Task: estimate the DFT (LDA) result for monoclinic C2N2O6S2 (space group C2/c) (external pressure of 6 GPa).
Answer: electron effective mass 2.65 electron masses

Q: What does DFT-r2SCAN give for monoclinic Y6ScAlN8 (space group P2/m) (remark: doubtful)?
A: The electron effective mass is 0.25 electron masses.

Q: What does MS2 give for monoclinic AlSbSe (space group P21/m) (at the lattice parameters of AlAsSe)?
A: The electron effective mass is 0.57 electron masses.

Task: estimate the DFT-PBEsol result for orthorhombic Nb2MoO8 (space group Cmm2).
Answer: electron effective mass 1.24 electron masses

Q: What does r2SCAN+D3(BJ) give for Hf2PtS6 (space group R-3) (remark: doubtful)?
A: The electron effective mass is 1.22 electron masses.

Q: What does vdW-DF2 give for MgZn4S3Se2 (space group Imm2)?
A: The electron effective mass is 0.15 electron masses.

Task: estimate the mBJ result for monoclinic Na3CrH6 (space group C2/m).
Answer: electron effective mass 1.75 electron masses

Task: estimate the HLE17 result for trigonal InAlSbAs (space group P3m1) (remark: doubtful: the gap is so narrow that the bands may be inverted).
Answer: electron effective mass 0.03 electron masses

Q: What does rev-vdW-DF2 give for trigonal Ga2TeSe (space group P3m1) (remark: doubtful: the gap is so narrow that the bands may be inverted)?
A: The electron effective mass is 0.06 electron masses.

Q: What does DFT-r2SCAN give for rhombohedral LuBiC3N6 (space group R3) (+2% biaxial strain parallel to (0001))?
A: The electron effective mass is 1.32 electron masses.

Q: What does SCAN give for monoclinic AgTaO3 (space group C2/m)?
A: The electron effective mass is 0.52 electron masses.

Task: estimate the r2SCAN+rVV10 result for monoclinic CoTeCl (space group P21/m) (remark: doubtful).
Answer: electron effective mass 0.67 electron masses